Computed values

With GGA-PBEsol, we obtain for Mg₂Ti₃SnO₁₀ [#8] (remark: doubtful: it includes the strain energy of another functional's geometry) an energy relative to the composition-weighted average of MgTi₂O₅ and MgSn₂O₅ in their Cmcm forms of 21.11 meV atom⁻¹.